Relaxed structures from a DFT study of these cases:
- a Si dangling bond (backed by two N and one O) with added S near the interface of SiO2 on Si3N4
- a Si dangling bond (backed by two N and one O) near the interface of SiO2 on Si3N4

They can include metastable forms and reference structures, such as a clean host or a free molecule. Learned potentials proposed many of the starting structures, and made any amorphous part.

A periodic cell (H10N81O75SSi97, charge +2, net moment 1 μB), relaxed in HSE06:
264
Lattice="11.3 0 0 0 11.3 0 0.0291 0.0511 25.4063" pbc="T T T"
O 6.31 10.141 0.117
Si 6.894 8.629 0.225
N 1.804 6.447 0.339
Si 3.224 9.726 0.283
O 10.59 10.545 0.252
O 8.976 5.93 0.39
N 10.737 7.843 0.418
Si 9.603 2.292 0.567
O 11.09 2.888 0.688
O 5.001 5.929 0.801
N 4.213 8.373 0.785
N 1.696 9.246 0.865
Si 1.18 1.999 1.002
Si 6.119 4.802 1.1
N 3.778 11.146 1.068
N 8.346 3.141 1.277
Si 3.483 3.834 1.342
Si 5.51 10.915 1.251
Si 10.018 6.622 1.415
N 9.244 0.856 1.589
N 6.268 1.049 1.579
O 2.529 2.564 1.692
N 5.091 3.519 1.749
N 6.644 7.972 1.816
Si 10.634 11.127 1.792
Si 7.78 1.619 1.994
N 11.2 5.491 1.999
Si 1.522 6.124 1.96
N 0.644 0.916 2.174
N 2.722 4.972 2.347
Si 5.048 8.428 2.337
N 7.11 5.285 2.442
Si 1.299 9.196 2.55
Si 5.534 2.147 2.712
Si 8.053 3.905 2.802
N 10.974 9.795 2.806
N 5.211 10.064 2.777
Si 7.405 6.932 2.936
N 9.156 7.119 2.898
H 10.26 9.084 2.913
Si 3.759 11.022 2.859
N 1.459 7.545 3.07
N 7.115 2.528 3.365
H 3.569 6.946 3.411
Si 10.975 4.631 3.471
N 2.378 10.191 3.486
N 4.315 1.267 3.618
N 4.398 7.475 3.634
N 0.864 3.429 3.735
Si 0.689 1.699 3.797
N 9.488 3.862 3.753
Si 2.372 4.241 3.848
H 9.729 1.941 4.134
N 10.432 1.261 4.387
Si 9.642 6.728 4.533
N 11.144 6.003 4.646
N 6.805 7.396 4.57
N 2.398 5.671 4.732
Si 1.32 6.92 4.713
N 1.952 1.149 4.865
N 3.428 3.53 5.001
Si 3.523 1.858 5.085
N 8.41 5.573 5.107
Si 5.223 7.152 5.077
Si 1.874 10.729 5.063
H 7.425 2.449 5.188
Si 9.011 4.042 5.466
N 0.314 10.418 5.646
Si 10.269 0.317 5.753
N 9.247 7.792 5.838
N 8.056 2.717 5.948
Si 7.771 6.872 5.916
Si 3.272 4.985 5.967
N 4.832 5.711 6.042
N 1.815 7.695 6.211
N 3.059 10.143 6.21
N 8.911 10.686 6.265
H 10.803 5.051 6.389
N 5.014 8.222 6.538
H 5.519 10.54 6.468
N 4.188 1.507 6.655
N 10.14 4.34 6.668
Si 3.26 8.539 6.779
Si 9.308 9.099 6.882
Si 4.258 11.119 6.983
N 10.729 0.863 7.286
N 2.271 5.168 7.374
Si 5.784 5.267 7.448
N 6.986 6.562 7.396
Si 0.346 10.653 7.357
Si 7.461 2.487 7.539
N 6.046 3.545 7.62
Si 1.813 6.779 7.743
N 7.703 9.167 7.736
Si 7.984 10.913 7.745
N 6.778 0.865 7.891
N 10.761 9.291 7.932
Si 6.405 8.117 7.95
N 1.622 0.213 8.127
Si 4.665 2.537 8.071
N 0.569 3.164 8.258
Si 10.237 3.807 8.251
N 3.192 7.678 8.287
Si 0.517 1.499 8.404
N 8.915 2.718 8.495
Si 1.942 4.057 8.634
N 4.197 10.84 8.697
N 3.256 3.082 8.855
N 4.903 5.546 8.857
N 0.589 6.959 8.937
Si 5.653 0.369 9.229
N 8.87 11.174 9.181
Si 0.236 8.616 9.294
Si 2.572 10.981 9.434
Si 4.302 7.015 9.46
N 5.625 8.145 9.487
Si 9.398 1.471 9.584
N 10.211 4.874 9.588
H 5.24 4.962 9.612
N 5.084 1.86 9.684
N 1.696 9.541 9.848
N 11.079 1.273 9.963
N 1.706 4.837 10.154
H 9.38 4.826 10.159
Si 0.242 5.745 10.208
N 6.465 10.651 10.282
Si 3.554 2.301 10.404
N 2.394 1.005 10.652
Si 8.047 11.193 10.678
N 10.902 8.691 10.878
Si 5.87 9.159 10.874
N 8.43 1.591 10.969
N 3.853 6.504 11.034
H 8.799 7.049 11.021
Si 2.919 5.025 11.35
Si 0.634 0.872 11.379
Si 1.171 9.216 11.457
N 3.66 3.48 11.692
N 11.166 6.264 11.833
Si 9.967 7.547 11.759
O 7.065 8.762 11.921
N 4.476 9.181 11.921
N 8.711 10.779 12.225
Si 3.76 7.65 12.327
N 0.955 10.684 12.26
N 2.034 8.019 12.386
Si 9.075 1.194 12.485
N 10.78 1.602 12.606
O 2.223 5.418 12.771
O 5.563 4.753 12.941
Si 1.15 6.623 12.932
Si 7.457 9.954 13.006
N 6.103 11.074 13.024
Si 4.501 3.535 13.255
N 9.604 8.172 13.305
Si 4.631 10.255 13.329
H 10.182 8.976 13.521
O 3.278 11.126 13.502
O 8.025 1.684 13.641
O 5.388 2.246 13.584
N 4.651 7.079 13.757
Si 1.72 10.748 13.783
Si 6.508 1.168 13.942
Si 5.992 5.973 13.915
O 7.441 6.76 13.886
Si 0.071 1.851 14.177
O 1.059 3.112 14.318
O 0.851 6.891 14.51
Si 8.41 7.941 14.509
O 0.964 0.576 14.61
O 3.539 3.715 14.587
N 7.591 9.455 14.646
O 1.53 9.429 14.659
N 4.877 9.577 14.916
O 10.171 1.953 15.242
O 6.172 5.178 15.324
Si 4.533 7.949 15.252
O 6.428 0.558 15.457
Si 2.218 3.289 15.454
Si 1.545 8.031 15.452
Si 6.328 10.221 15.634
O 3.066 7.656 15.836
O 9.125 7.752 15.939
O 2.439 1.87 16.261
O 5.659 7.433 16.327
O 1.573 4.378 16.52
Si 6.337 5.994 16.705
Si 10.259 1.915 16.848
O 10.531 5.808 16.841
O 0.826 8.249 16.871
Si 9.308 6.787 17.215
O 0.143 0.951 17.332
O 7.836 6.092 17.312
O 6.266 10.026 17.254
Si 1.744 0.879 17.392
O 8.851 1.443 17.429
O 10.57 3.36 17.438
Si 0.21 4.653 17.396
O 2.014 10.556 17.502
O 5.474 5.176 17.757
Si 1.235 9.243 18.094
O 4.715 2.807 18.335
O 7.288 3.283 18.563
O 9.647 7.516 18.638
Si 5.912 10.781 18.644
O 4.46 0.175 18.729
O 2.324 1.551 18.748
Si 7.991 1.844 18.713
Si 5.81 3.937 18.712
O 11.11 9.699 18.728
O 6.916 0.698 18.915
O 0.516 5.01 18.934
Si 3.892 1.645 19.105
O 2.078 8.362 19.193
Si 9.997 8.832 19.518
O 8.6 9.598 19.796
O 6.059 9.796 19.935
O 8.932 1.797 20.059
O 5.753 4.608 20.174
O 3.84 6.541 20.189
Si 0.748 4.911 20.511
Si 2.502 7.431 20.463
O 4.004 2.12 20.644
O 1.835 3.745 20.748
O 1.323 6.379 20.924
Si 7.384 9.772 20.86
O 10.634 8.684 21.019
Si 4.843 5.6 21.062
Si 8.954 0.874 21.366
O 10.653 4.464 21.353
Si 3.181 3.219 21.481
O 7.665 11.232 21.588
O 10.269 11.295 21.561
O 2.883 8.407 21.711
O 3.991 4.54 21.946
O 5.789 6.506 21.982
O 7.313 8.63 21.996
Si 10.868 9.88 22.105
O 1.13 10.224 22.35
O 9.022 2.16 22.552
Si 10.174 3.566 22.611
O 2.758 2.414 22.792
Si 6.827 7.346 22.866
Si 2.206 9.174 22.946
O 0.081 2.636 23.059
O 8.096 6.402 23.262
O 10.135 9.39 23.454
Si 1.542 2.896 23.689
O 1.511 4.575 23.738
O 9.388 4.303 23.803
O 1.291 8.122 23.785
O 3.7 6.535 24.008
O 3.228 9.812 24.042
S 8.866 1.333 24.178
N 6.154 7.756 24.391
Si 8.321 5.357 24.479
Si 2.573 5.491 24.578
O 1.655 1.82 24.893
O 6.919 4.739 25.04
Si 9.99 9.234 25.049
Si 4.73 7.162 25.125
O 3.379 4.224 25.196
Si 1.095 7.97 25.372
O 8.468 8.913 25.363

A periodic cell (H10N81O75SSi97, charge +1, net moment 2 μB), relaxed in HSE06:
264
Lattice="11.3 0 0 0 11.3 0 0.0291 0.0511 25.4063" pbc="T T T"
Si 6.862 8.633 0.225
O 6.3 10.153 0.15
O 9.013 5.867 0.35
N 1.79 6.468 0.349
Si 3.204 9.732 0.3
N 10.715 7.856 0.431
O 10.473 10.559 0.384
Si 9.539 2.207 0.701
O 5.004 5.927 0.78
N 4.186 8.37 0.797
O 11 2.888 0.852
N 1.669 9.261 0.882
Si 1.106 2.013 1.017
Si 6.12 4.788 1.072
N 3.764 11.146 1.091
Si 3.457 3.829 1.318
Si 5.497 10.914 1.288
N 8.27 3.098 1.35
Si 10.006 6.597 1.39
N 6.245 1.034 1.663
O 2.494 2.563 1.652
N 5.066 3.513 1.727
N 6.623 7.974 1.819
N 9.237 0.862 1.908
Si 10.6 11.123 1.926
N 11.197 5.492 2.006
Si 1.515 6.124 1.963
Si 7.743 1.595 2.128
N 0.653 0.896 2.215
N 2.717 4.968 2.349
Si 5.024 8.42 2.342
N 7.085 5.287 2.438
Si 1.293 9.187 2.572
Si 5.49 2.166 2.735
Si 8.006 3.902 2.839
N 5.181 10.049 2.805
Si 7.388 6.925 2.924
N 9.14 7.095 2.887
H 10.27 9.043 2.944
N 10.98 9.764 2.888
Si 3.737 11.02 2.877
N 1.464 7.535 3.082
H 3.568 6.914 3.418
N 7.036 2.559 3.454
Si 10.964 4.613 3.462
N 2.366 10.182 3.514
N 4.273 1.27 3.631
N 4.388 7.455 3.641
N 0.867 3.428 3.749
Si 0.697 1.699 3.82
N 9.475 3.853 3.763
Si 2.372 4.24 3.85
H 9.719 1.865 4.1
N 10.461 1.286 4.458
Si 9.631 6.709 4.521
N 11.135 5.991 4.648
N 6.8 7.383 4.574
N 2.394 5.665 4.745
Si 1.31 6.908 4.717
N 1.94 1.143 4.91
N 3.422 3.524 5.014
Si 3.508 1.851 5.104
N 8.403 5.555 5.12
Si 5.219 7.137 5.078
Si 1.866 10.721 5.086
H 7.418 2.458 5.206
Si 9.018 4.025 5.474
N 0.312 10.404 5.683
Si 10.275 0.309 5.784
N 9.241 7.781 5.833
Si 7.767 6.859 5.917
N 8.062 2.705 5.97
Si 3.266 4.976 5.976
N 4.828 5.7 6.052
N 1.808 7.683 6.222
N 3.057 10.131 6.229
N 8.912 10.676 6.278
H 10.81 5.035 6.396
N 5.01 8.207 6.542
H 5.519 10.534 6.482
N 4.186 1.498 6.673
N 10.142 4.332 6.683
Si 3.255 8.525 6.785
Si 9.305 9.083 6.883
Si 4.256 11.108 6.995
N 10.718 0.842 7.325
N 2.269 5.156 7.388
N 6.985 6.551 7.401
Si 0.341 10.635 7.388
Si 5.785 5.256 7.452
Si 7.465 2.477 7.553
N 6.047 3.534 7.634
N 7.7 9.155 7.742
Si 1.809 6.768 7.751
Si 7.985 10.898 7.757
N 6.781 0.853 7.906
Si 6.4 8.105 7.949
N 10.752 9.27 7.951
N 1.624 0.2 8.143
Si 4.667 2.526 8.082
N 0.57 3.151 8.272
Si 10.237 3.795 8.263
N 3.188 7.666 8.295
Si 0.521 1.487 8.418
N 8.915 2.708 8.518
Si 1.942 4.046 8.647
N 4.199 10.828 8.711
N 3.258 3.073 8.87
N 4.903 5.534 8.861
N 0.59 6.942 8.954
Si 5.656 0.358 9.238
N 8.868 11.158 9.195
Si 0.233 8.598 9.309
Si 2.577 10.967 9.445
Si 4.299 7.002 9.46
N 5.621 8.133 9.489
Si 9.401 1.453 9.597
N 10.211 4.861 9.605
H 5.239 4.952 9.618
N 5.088 1.849 9.696
N 1.695 9.528 9.858
N 11.082 1.256 9.973
N 1.704 4.819 10.172
H 9.391 4.789 10.188
Si 0.242 5.73 10.224
N 6.464 10.637 10.291
Si 3.56 2.291 10.417
N 2.4 0.993 10.664
Si 8.045 11.175 10.691
N 10.905 8.675 10.895
Si 5.864 9.145 10.875
N 8.434 1.57 10.989
N 3.852 6.49 11.034
H 8.799 7.039 11.047
Si 0.641 0.853 11.381
Si 2.922 5.011 11.362
Si 1.176 9.201 11.468
N 3.678 3.473 11.702
N 11.167 6.249 11.849
Si 9.97 7.536 11.781
O 7.053 8.741 11.926
N 4.464 9.169 11.915
N 8.707 10.749 12.234
Si 3.763 7.631 12.329
N 0.958 10.669 12.268
N 2.038 8.004 12.395
Si 9.085 1.162 12.501
N 10.787 1.587 12.591
O 2.231 5.413 12.783
O 5.611 4.742 12.921
Si 1.152 6.612 12.945
Si 7.444 9.931 13.014
N 6.093 11.054 13.026
Si 4.544 3.533 13.252
N 9.609 8.168 13.326
Si 4.614 10.242 13.323
H 10.191 8.971 13.539
O 3.268 11.126 13.511
O 5.426 2.237 13.571
O 8.049 1.623 13.682
N 4.66 7.047 13.746
Si 1.709 10.744 13.798
Si 6.019 5.959 13.911
O 7.46 6.756 13.885
Si 6.513 1.136 13.957
Si 0.131 1.889 14.127
O 1.226 3.065 14.153
O 0.838 6.888 14.517
Si 8.413 7.938 14.531
O 0.916 0.558 14.614
O 3.616 3.734 14.604
O 1.533 9.418 14.667
N 7.569 9.438 14.656
N 4.85 9.538 14.892
O 10.283 2.212 15.187
Si 4.524 7.909 15.243
O 6.211 5.154 15.311
Si 2.256 3.286 15.402
O 6.383 0.521 15.464
Si 1.54 8.022 15.463
Si 6.281 10.183 15.637
O 3.057 7.616 15.824
O 9.12 7.763 15.964
O 2.424 1.874 16.229
O 5.647 7.389 16.313
O 1.527 4.363 16.418
Si 6.345 5.96 16.705
Si 10.25 2.011 16.785
O 10.511 5.795 16.816
O 0.835 8.25 16.884
O 8.747 1.579 17.104
Si 9.311 6.786 17.237
O 6.138 9.949 17.24
O 0.087 0.974 17.25
O 7.835 6.095 17.326
Si 1.693 0.907 17.366
Si 0.226 4.672 17.382
O 10.597 3.374 17.541
O 1.968 10.588 17.476
O 5.484 5.119 17.734
Si 1.231 9.266 18.101
O 4.699 2.792 18.374
Si 7.982 1.779 18.502
O 7.292 3.242 18.589
Si 5.834 10.771 18.613
O 6.842 0.696 18.656
O 2.272 1.585 18.719
Si 5.82 3.905 18.732
O 9.677 7.502 18.656
O 11.106 9.692 18.743
O 4.383 0.165 18.764
O 0.637 5.116 18.863
Si 3.835 1.648 19.127
O 2.13 8.429 19.184
Si 9.986 8.837 19.546
O 9.085 1.44 19.623
O 8.564 9.559 19.762
O 6.043 9.85 19.933
O 5.759 4.63 20.166
O 3.867 6.587 20.196
Si 0.767 5.003 20.465
Si 2.537 7.494 20.462
O 3.926 2.119 20.667
O 1.851 3.831 20.713
Si 7.384 9.853 20.846
O 1.343 6.466 20.896
Si 4.858 5.623 21.064
O 10.598 8.743 21.06
Si 9.004 0.994 21.173
O 10.674 4.609 21.25
O 7.695 0.043 21.456
Si 3.144 3.26 21.495
O 10.263 0.065 21.567
O 2.896 8.465 21.72
O 8.993 2.466 21.871
O 4.004 4.559 21.945
O 5.809 6.541 21.969
O 7.278 8.73 22.014
Si 10.841 9.966 22.127
Si 10.054 3.588 22.382
O 1.12 10.26 22.361
O 2.669 2.484 22.805
O 11.288 2.717 22.934
Si 6.817 7.415 22.862
Si 2.188 9.208 22.955
O 8.089 6.493 23.283
O 10.151 9.482 23.508
Si 1.396 2.948 23.646
O 9.305 4.309 23.642
O 1.442 4.625 23.751
O 1.282 8.145 23.793
O 3.666 6.549 24.004
O 3.207 9.837 24.063
S 8.893 1.255 24.412
Si 8.328 5.348 24.413
N 6.106 7.795 24.38
Si 2.533 5.506 24.573
O 1.483 1.886 24.873
O 6.927 4.748 25.02
Si 4.705 7.164 25.118
Si 9.953 9.26 25.087
O 3.353 4.248 25.183
O 8.436 8.871 25.343
Si 1.071 7.985 25.378
